{"formula": "gaseous Rh(hfac)(C2H4)⁺", "case": "doublet, cation of: (ethylene)(hexafluoroacetylacetonato)rhodium", "xc": "ωB97X-D3(BJ)", "center-to-ligand d_min(Rh–O) [Å]": 1.933, "longest centre–ligand distance r_max(Rh–O) [Å]": 1.970, "center-to-ligand Rh-C separation [Å]": 2.230, "smallest C2H4-Rh-O angle [degrees]": 89, "largest C2H4-Rh-O angle [degrees]": 177, "θ_O-Rh-O [°]": 94}